crystal, case, functional, remark, result
H/Si(111) (initially one H atop each surface Si) with 7.8 × 10¹⁴ cm⁻² of the H replaced by Cl, "recoil ejection of Cl from the surface, kick along the outward normal to the Cl atom, which has 1 Cl-Si bond to the surface and is outermost, 1.15 nm² cell at 0 K, one trajectory after a recoil of 4.972 eV", r²SCAN molecular dynamics, -, gain in potential energy (at 10.26 fs) 1.01 eV; gain in potential energy (at 23.04 fs) 2.24 eV; gain in potential energy (at 39.4 fs) 3.26 eV; gain in potential energy (at 57.49 fs) 3.95 eV; gain in potential energy (at 85.31 fs) 4.28 eV
bare Cu(111), "one impact of a neutral 50 eV Ar atom, incident along the normal, aimed at a point 0.1 Å from the middle of the widest gap between the top atoms, on a line that passes 1.36 Å from Cu at the top and 1.47 Å from Cu at the top, slab at 0 K, depths below the host's highest atom, negative above it", r²SCAN molecular dynamics, "one trajectory, not a mean", gain in potential energy (at 0.8 fs) -0.03 eV; gain in potential energy (at 5 fs) 0.01 eV; gain in potential energy (at 9.2 fs) 0.38 eV; gain in potential energy (at 13.4 fs) 1.94 eV; gain in potential energy (at 17.8 fs) 7.65 eV; gain in potential energy (at 21.6 fs) 18.22 eV
pristine Pt(111), "one impact of a neutral 4 eV Xe atom, incident at 45° from the normal, on a line that passes 1.34 Å from Pt at the top and 1.03 Å from Pt at the top, slab at 0 K, depths below the host's highest atom, negative above it", r²SCAN molecular dynamics, "one trajectory, not a mean", gain in potential energy (at 1.3 fs) -0.06 eV; gain in potential energy (at 27.2 fs) -0.10 eV; gain in potential energy (at 53.6 fs) -0.13 eV; gain in potential energy (at 80 fs) -0.07 eV; gain in potential energy (at 107 fs) 0.30 eV; gain in potential energy (at 136.1 fs) 1.06 eV
graphite(0001), "one impact of a neutral 56 eV Ar atom, incident along the normal, aimed at a point 0.1 Å from the highest C atom, on a line that passes 0.10 Å from C at the top and 1.36 Å from C at the top, slab at 0 K, depths below the host's highest atom, negative above it", r²SCAN molecular dynamics, "the total energy wasn't well conserved; one trajectory, not a mean", gain in potential energy (at 31.7 fs) 34.49 eV; gain in potential energy (at 70 fs) 39.28 eV; gain in potential energy (at 90.1 fs) 34.95 eV; gain in potential energy (at 104.1 fs) 33.79 eV; gain in potential energy (at 117.2 fs) 29.28 eV; gain in potential energy (at 130.4 fs) 28.58 eV
bare W(100), "one impact of a neutral 25 eV He atom, incident along the normal, on a line that passes 1.65 Å from W at the top and 1.80 Å from W at the top, slab at 0 K, depths below the host's highest atom, negative above it", r²SCAN molecular dynamics, "one trajectory, not a mean", gain in potential energy (at 80.1 fs) 1.72 eV
"chlorinated monoclinic HfO2(-111), with 2.3 terminal Cl and 6.9 bridging Cl per nm²", "one impact of a neutral 25 eV Ar atom, incident along the normal, on a line that passes 0.48 Å from Cl 1.1 Å above the top and 1.72 Å from Hf 0.6 Å below the top, slab at 0 K, depths below the host's highest atom, negative above it", r²SCAN molecular dynamics, "one trajectory, not a mean", gain in potential energy (at 1.2 fs) -0.03 eV; gain in potential energy (at 7.1 fs) 0.05 eV; gain in potential energy (at 13 fs) 1.05 eV; gain in potential energy (at 19.3 fs) 6.58 eV; gain in potential energy (at 23.9 fs) 11.61 eV; gain in potential energy (at 29.7 fs) 9.18 eV
initially clean Mo(110) with 4.8 Br atoms added per nm², "recoil ejection of Br from the surface, kick along the outward normal to the Br atom, which has 3 Br-Mo bonds to the surface and is outermost, 0.84 nm² cell at 0 K, one trajectory after a recoil of 4.395 eV", r²SCAN molecular dynamics, the fragment may still share charge with the slab where its flight was stopped, gain in potential energy (at 16.59 fs) 0.61 eV; gain in potential energy (at 35.61 fs) 1.54 eV; gain in potential energy (at 53.97 fs) 2.21 eV; gain in potential energy (at 79.98 fs) 2.86 eV; gain in potential energy (at 111.11 fs) 3.28 eV; gain in potential energy (at 140.53 fs) 3.45 eV
α-cristobalite SiO2(101) with 4.9 single silanols per nm², "recoil ejection of OH from the surface, kick along the outward normal to the group OH as a whole, which has 1 O-Si bond to the surface and whose O lies 0.18 Å below the highest atom, 1.63 nm² cell at 0 K, one trajectory after a recoil of 7.357 eV", r²SCAN molecular dynamics, -, gain in potential energy (at 6.15 fs) 1.74 eV; gain in potential energy (at 13.55 fs) 3.72 eV; gain in potential energy (at 22.46 fs) 5.09 eV; gain in potential energy (at 35.96 fs) 5.78 eV; gain in potential energy (at 50.96 fs) 6.25 eV; gain in potential energy (at 70.46 fs) 6.54 eV
"monolayer of MoS2, then modified (added O: 0.7 per nm²)", "recoil ejection of O from the surface, kick along the outward normal to the O atom, which has 1 O-S bond to the surface and is outermost, 1.40 nm² cell at 0 K, one trajectory after a recoil of 4.231 eV", r²SCAN molecular dynamics, -, gain in potential energy (at 8.63 fs) 2.31 eV; gain in potential energy (at 27.52 fs) 3.54 eV; gain in potential energy (at 48.52 fs) 3.57 eV; gain in potential energy (at 72.52 fs) 3.65 eV